First-principles data

Task: estimate the PBEsol+DMFT result for Ni<sub>4</sub>MnEr (F-43m) (remark: 4f levels left out).
Answer: calculated E<sub>g</sub> 0.0 eV

Task: estimate the DFT-r2SCAN result for ZnAgPd<sub>2</sub> (Fm-3m) (external pressure of 12 GPa).
Answer: calculated E<sub>g</sub> 0.0 eV